With PET-OMat-S (machine-learned potential), we obtain for CoNi3Pt4 [C2/m, monoclinic] a min. optical phonon freq. at Γ (imag. as negative) of 83.45 1/cm.
Calculations on Au4B [R-3m, rhombohedral] (-2.4% biaxial strain in the (0001) plane) with r²SCAN yield a length of lattice vector a of 5.923 Å, a ρ_calc of 16.50 g cm⁻³, an average nearest-neighbor distance of 2.350 Å, a minimum first-shell distance around B of 2.210 Å, a longest center-to-vertex distance in the B coordination polyhedron of 2.233 Å and a strain along the (0001) plane normal of 3.447 %.